[LDA] GeSi4C5 in I-4, -1% uniaxial strain along [110]: effective mass of electrons = 0.29 m0
[r2SCAN] ZrWO5 in I4mm: effective mass of electrons = 0.47 m0
[PBEsol] CdZnC₄N₄S₄ in I-4, no. 82, +2.4% uniaxial strain along [001] (remark: doubtful): effective mass of electrons = 2.53 m0
[r2SCAN] lead hafnium titanium oxide (Pb₃HfTiO₇) in I4mm, no. 107: effective mass of electrons = 0.83 m0
[revPBE] scandium copper indium oxide (ScCu₂InO₄) in P2/m, no. 10, +1% biaxial strain in the (001) plane: effective mass of electrons = 0.65 m0
[r2SCAN] HgZn₃Se₂Te₂ in Pm, no. 6: effective mass of electrons = 0.08 m0
[PBEsol] magnesium sulfide (MgS) in P6₃mc, no. 186, -2.25% biaxial strain in the (11-20) plane, other dimensions held: effective mass of electrons = 0.26 m0
[r2SCAN] bismuth niobium oxide (BiNbO₄) in Cmmm, no. 65: effective mass of electrons = 0.55 m0
[LDA] HgZn3Te4 in Amm2, -3% uniaxial strain along [010]: effective mass of electrons = 0.06 m0
[PBE] yttrium scandium gallium nitride (Y₃Sc₂GaN₆) in P3m1, no. 156, +1.6% biaxial strain in the (11-20) plane: effective mass of electrons = 0.24 m0
[PBEsol] thallium gallium titanium sulfide (TlGaTi₂S₆) in Pmm2, no. 25, -1.6% biaxial strain in the (001) plane: effective mass of electrons = 0.62 m0
[PBEsol] Sc₂H₃P₃O₉ in P6₃/m, no. 176: effective mass of electrons = 1.88 m0
[PBE+D3(BJ)] 1T-HfSe₂ in P-3m1, no. 164 (remark: doubtful: the gap is so narrow that the bands may be inverted): effective mass of electrons = 0.40 m0
[PBE+D3(BJ)] Zr2Sn2S7Se in P3m1, at 1 GPa: effective mass of electrons = 0.62 m0
[PBEsol] yttrium aluminum oxide (YAlO₃) in P3m1, no. 156: effective mass of electrons = 0.37 m0
[PBE] MgGeO₂ in P4mm, no. 99: effective mass of electrons = 0.73 m0